formula	space group	method	remark	lowest ω_opt(Γ) (< 0 if imaginary) [cm^-1]
WNi2Si2	I4/mmm, no. 139	SevenNet-0 (machine-learned potential)	-	-30.00
ordered Cd0.25Zn0.75S0.25Se0.75	Cm, no. 8	Stillinger-Weber (force field)	-	79.08
Cd2PbSe2Te	P3m1	MACE-MPA-0 (machine-learned potential)	-	12.43
Ba2UAg2S5	C2/m, no. 12	GGA-PBEsol	-	50.11
Mn5Fe3	Cmmm, no. 65	r²SCAN	doubtful	101.3
Ag2CuGeSe4	I-4, no. 82	SevenNet-l3i5 (machine-learned potential)	-	24.44
Ti3MoGa2	Cmmm, no. 65	HSE06	-	107.4
RhCu3Al6	P3m1, no. 156	PET-OMat-S (machine-learned potential)	-	79.99